Calculated properties

Formula  Symmetry  Method  Result  measured
CdB2S6  P21/c  DFT (PBE)  mass per unit volume 2.99 g/cm³; energy relative to competing phases 141 meV atom⁻¹; atomization energy per atom 3.78 eV atom⁻¹  -
CuMn2F6  Cmc21  r²SCAN+U  mass per unit volume 4.62 g/cm³; energy relative to competing phases 39 meV atom⁻¹  -
BaPbTi2O6  I4mm  r2SCAN meta-GGA  mass per unit volume 6.84 g/cm³; atomization energy per atom 6.10 eV atom⁻¹  -
Na4SO5  C2/c  r2SCAN meta-GGA  mass per unit volume 2.73 g/cm³; energy relative to competing phases 218 meV atom⁻¹; atomization energy per atom 3.73 eV atom⁻¹  -
orthorhombic PbO  -  r2SCAN meta-GGA  mass per unit volume 9.04 g/cm³; energy relative to competing phases 11 meV atom⁻¹; atomization energy per atom 4.07 eV atom⁻¹  density = 9.64 g/cm³ (massicot (orthorhombic)), cohesive energy = 3.4134 eV per atom (yellow, 0 K)
ZrAl2Si  I4/mmm  r2SCAN meta-GGA  mass per unit volume 4.32 g/cm³; energy relative to competing phases 43 meV atom⁻¹; atomization energy per atom 4.86 eV atom⁻¹; total DOS at the Fermi energy 0.41 per eV per atom  -
CsBaVS4  P21/m  DFT (PBE)  mass per unit volume 3.27 g/cm³; energy relative to competing phases -57 meV atom⁻¹; atomization energy per atom 4.33 eV atom⁻¹  -
TeSe2  P-3m1  r²SCAN+rVV10  mass per unit volume 5.75 g/cm³; energy relative to competing phases 10 meV atom⁻¹; atomization energy per atom 2.62 eV atom⁻¹  -
CsCuCrSe3  Cmcm  r2SCAN meta-GGA  mass per unit volume 5.30 g/cm³; energy relative to competing phases 44 meV atom⁻¹; atomization energy per atom 3.41 eV atom⁻¹; total DOS at the Fermi energy 0.59 per eV per atom  -
Se3Br2  C2/m  rev-vdW-DF2  mass per unit volume 3.97 g/cm³  -
Y2Mg4Ga2Si  Pm  r2SCAN meta-GGA  mass per unit volume 3.82 g/cm³; energy relative to competing phases 30 meV atom⁻¹; atomization energy per atom 3.27 eV atom⁻¹; total DOS at the Fermi energy 0.11 per eV per atom  -
Na5Fe3O8  P-1  r²SCAN+U  mass per unit volume 4.01 g/cm³  -
LaBi2Te2F2  R-3m  r²SCAN+rVV10  mass per unit volume 7.63 g/cm³; atomization energy per atom 4.35 eV atom⁻¹  -
K3FeTe2O9  P63/mmc  HSE06 hybrid DFT  mass per unit volume 4.81 g/cm³  -
spinel HgIn2S4  -  r2SCAN meta-GGA  mass per unit volume 5.66 g/cm³; energy relative to competing phases -27 meV atom⁻¹; atomization energy per atom 3.08 eV atom⁻¹  density = 5.79 g/cm³ (spinel)
Mn2TeO6  P42/mnm  r2SCAN meta-GGA  mass per unit volume 5.69 g/cm³; energy relative to competing phases 47 meV atom⁻¹; atomization energy per atom 4.52 eV atom⁻¹  density = 5.69 g/cm³ (trirutile, powder, 293 K, pycnometry)
MnHg2  P6/mmm  DFT (PBE)  mass per unit volume 12.21 g/cm³; energy relative to competing phases 376 meV atom⁻¹; atomization energy per atom 1.04 eV atom⁻¹; total DOS at the Fermi energy 0.65 per eV per atom  -
PbAl2S4  I422  r²SCAN+rVV10  mass per unit volume 4.04 g/cm³; energy relative to competing phases 31 meV atom⁻¹; atomization energy per atom 4.37 eV atom⁻¹  PbAl2S4 (tetragonal): density = 4.08 g/cm³ (X-ray density)
HoPt2Ge  P63/mmc  DFT (PBE)  mass per unit volume 13.85 g/cm³; energy relative to competing phases 52 meV atom⁻¹; total DOS at the Fermi energy 0.46 per eV per atom  -
Cu2Pt3O8  C2/m  r2SCAN meta-GGA  mass per unit volume 9.48 g/cm³; energy relative to competing phases 82 meV atom⁻¹; atomization energy per atom 4.24 eV atom⁻¹; total DOS at the Fermi energy 0.34 per eV per atom  -
Na3Co2O6  Fdd2  r2SCAN meta-GGA  mass per unit volume 4.10 g/cm³; energy relative to competing phases 69 meV atom⁻¹; atomization energy per atom 4.02 eV atom⁻¹; total DOS at the Fermi energy 0.19 per eV per atom  -
CrSCl  Pmmn  DFT (PBE)  mass per unit volume 2.80 g/cm³; energy relative to competing phases -3 meV atom⁻¹; atomization energy per atom 3.81 eV atom⁻¹  -
FrLaS2  P63/mmc  r²SCAN+rVV10  mass per unit volume 5.32 g/cm³  -
Cs2SrSn4  R3m  DFT (PBE)  mass per unit volume 4.72 g/cm³; energy relative to competing phases 62 meV atom⁻¹; atomization energy per atom 2.59 eV atom⁻¹  -
BiSb2Se2  C2/m  r²SCAN+D4  mass per unit volume 6.83 g/cm³; energy relative to competing phases 18 meV atom⁻¹  -
KAuSe  Cmcm  r2SCAN meta-GGA  mass per unit volume 5.81 g/cm³; atomization energy per atom 3.12 eV atom⁻¹  -
YPt2Sn  P63/mmc  DFT (PBE)  mass per unit volume 12.07 g/cm³; energy relative to competing phases -30 meV atom⁻¹; atomization energy per atom 5.61 eV atom⁻¹; total DOS at the Fermi energy 0.48 per eV per atom  -
SiO2  Imm2  DFT (PBE)  mass per unit volume 1.45 g/cm³; energy relative to competing phases 54 meV atom⁻¹; atomization energy per atom 6.33 eV atom⁻¹  SiO2 (phase not stated): density = 2.65 g/cm³ (crystalline), cohesive energy = 433 kcal/mol, or 6.26 eV per atom
Rb2TcOF4  Cmc21  r2SCAN meta-GGA  mass per unit volume 3.73 g/cm³; energy relative to competing phases 134 meV atom⁻¹; atomization energy per atom 4.29 eV atom⁻¹  -
YbY2O4Cl  P4/mmm  r2SCAN meta-GGA  mass per unit volume 5.67 g/cm³; energy relative to competing phases 188 meV atom⁻¹; atomization energy per atom 6.26 eV atom⁻¹  -
LiIrTe2  P-3m1  r²SCAN+rVV10  mass per unit volume 8.76 g/cm³; energy relative to competing phases 50 meV atom⁻¹; atomization energy per atom 4.14 eV atom⁻¹  -
B2 YIr  Pm-3m  r2SCAN meta-GGA  mass per unit volume 11.70 g/cm³; energy relative to competing phases -14 meV atom⁻¹; atomization energy per atom 6.48 eV atom⁻¹; total DOS at the Fermi energy 0.25 per eV per atom  -